gas-phase reaction SnCl4 + HBr → SnBrCl3 + HCl / ωB97M-V//ωB97X-D3(BJ) (remark: this method missed its lab check on activation energies) / enthalpic barrier at 298 K from infinitely separated reactants along the singlet reaction path 72.7 kJ mol⁻¹
β-Si3N4(10-10) with NH2 and NH coverages of 4.5 and 4.5 nm⁻², etch step (*N)Si(OH)3 + H2O(g) + H2O(g) → *NH + H2O(g) + Si(OH)4(g) (H2O breaking the last Si-N back bond, with a second H2O as the proton's relay; once the site has reacted with 2 H2O; the site also has a dative bond to *NH2), simulation cell of 1.32 nm² / RPBE//r²SCAN+rVV10 (remark: not checked against measurements) / simultaneous adsorption energy of both reactant molecules (below zero when bound) -0.44 eV / energy of reaction for infinitely separated reactants and products -1.08 eV / reaction energy from separated reactants to adsorbed products -1.54 eV / combined desorption energy of the two volatile products 0.45 eV
zinc oxide, lead substituting for zinc (Pb_{Zn}), neutral charge state, defect density 1×10²⁰ cm⁻³ / HSE06 (partly with r²SCAN force constants) + T-matrix and Boltzmann transport (remark: the same calculation in r2SCAN missed its lab check) / average phonon-defect scattering rate at 1.5 THz 310 ns⁻¹ / average phonon-defect scattering rate at 2 THz 56 ns⁻¹ / average phonon-defect scattering rate at 3 THz 44 ns⁻¹ / average phonon-defect scattering rate at 4 THz 51 ns⁻¹
Si(100)-(2×1):H with one H per dimer atom, etch step (*Si)2(*SiH)SiH + I(g) → (*Si)2(*SiH)Si• + HI(g) (I• taking H), simulation cell of 1.18 nm² / r²SCAN+rVV10 (remark: the gas has taken charge in one state, which semilocal DFT tends to put too low; the saddle covers only part of the step) / zero-point energy correction to the barrier relative to the adsorbed reactant -0.04 eV
ditantalum nitride in P-31m, #162, diffusion of interstitial phosphorus, equilibrium site P in place of an ejected N, saddle of highest energy on the (001) in-plane path, P with 6 nearest Ta and 2 nearest N, host Ta moved off lattice sites / r²SCAN / q_Bader(P) -1.23 e / phosphorus atomic volume V from Bader partitioning 15.5 Å³
gallium zinc oxide (amorphous, 5 Ga per 1 Zn), O atom (bonded to 3 Ga at 1.85 to 1.89 Å) (the highest in coupling of 4 such), defect-free, melt-quenched sample 8 / r²SCAN (remark: such values missed their lab check; a learned potential made the glass) / ¹⁷O C_Q 5.81 MHz / EFG asymmetry parameter η 0.47
low-density amorphous InGaZnO4 (4.75 g/cm³), H atom (neighbours Ga at 1.56 Å (which has 3 O); nearest O at 2.77 and 2.97 Å) at an O vacancy holding one H (charge 0; as H on metal; the missing O was bonded to 1 Ga and 2 Zn; nearest metals Ga at 1.7 Å, Zn at 2.8 Å, Zn at 2.8 Å, In at 3.0 Å and In at 3.6 Å) / LAK on r²SCAN geometries (remark: not checked against measurements; a learned potential made the glass; this form is never the stable one in HSE06) / one-third of the trace of the ¹H hyperfine tensor 21.4 MHz / principal ¹H hyperfine coupling constant of least magnitude 18.9 MHz / intermediate-magnitude principal value of the ¹H hyperfine tensor 19.4 MHz / largest-magnitude eigenvalue of the ¹H hyperfine matrix 25.7 MHz
cadmium telluride in F-43m, #216, under uniaxial strain perpendicular to (100), in-plane lattice parameters fixed / r²SCAN (remark: past the first instability in r2SCAN) / elastic strain energy per atom under a tensile strain of 27% 327.9 meV/atom / elastic strain energy per atom under a tensile strain of 30% 393.4 meV/atom / elastic strain energy per atom under a tensile strain of 33% 462.4 meV/atom / elastic strain energy per atom under a tensile strain of 36% 534.1 meV/atom / elastic strain energy per atom under a tensile strain of 39% 608.2 meV/atom / elastic strain energy per atom under a tensile strain of 42% 683.9 meV/atom